DFT results

ordered Cu2MnSi0.5Ge0.5S4 [#6] by r2SCAN meta-GGA => mean distance from Ge to its 4 nearest neighbours 2.241 Å, mean distance from Si to its 4 nearest neighbours 2.146 Å
GeSiO4 [Pc] by DFT (PBEsol) => mean distance from Ge to its 4 nearest neighbours 1.748 Å